tungsten ruthenium oxide WRuO4 (space group #65), (100) face, 13.5 Å thin film / r2SCAN / mean density of states in a window of roughly ±0.2 eV centred on E_F 0.568 states/eV per atom
Sr-Ag compound Sr5Ag3 (space group #69), point defect Va_Sr⁰ (4-fold site), 32-atom host supercell, Sr-rich regime / r²SCAN+D3(BJ) / E_f 0.88 eV
Zr-Pd-Zn compound Zr2PdZn2 (space group #127), point defect H_i⁰, 30-atom supercell, referenced to the pure elements / GAM (remark: doubtful: it includes the strain energy of another functional's geometry) / E_f -0.23 eV
Y-Rh-Pd compound Y2RhPd (space group #123), point defect Ni_Pd, 1 of 8 replaced / PBEsol / substitution energy E_sub 1.10 eV
magnesium beryllium cadmium selenide MgBe3Cd2Se6 (space group #1) / r2SCAN / directional harmonic mean hole mass ⟨1/m_h*⟩⁻¹ 0.455 m₀ / mixing enthalpy with respect to Cc Be2CdSe3 and Cc Mg2CdSe3 20.95 meV per atom
ordered NbWS1.5Se2.5 (space group #6), point defect I_Se (site 1 of 5), 1 of 10 replaced / rev-vdW-DF2 / mean density of states in a window of roughly ±0.4 eV centred on E_F 0.384 states/eV per atom
titanium iridium oxide TiIrO4 (space group #109) / MACE-MPA-0 (machine-learned potential) / V/N 11.0 Å³ per atom
rubidium platinum oxide Rb3PtO4 (space group #139), point defect Va_Rb⁰ (4-fold site), cell size N_atoms = 32 / BEEF-vdW / mean density of states in a window of roughly ±0.4 eV centred on E_F 1.000 states/eV per atom